DFT results

PBEsol gives orthorhombic TiVO4 [Cmmm, #65] a density ρ of 4.458 g cm⁻³, a mean distance to the closest neighbouring atom of 1.925 Å, a unit-cell edge length a of 6.455 Å, a b lattice parameter of 6.514 Å, a length of lattice vector c of 2.884 Å and an average V-site bond length (6 nearest neighbors) of 1.925 Å.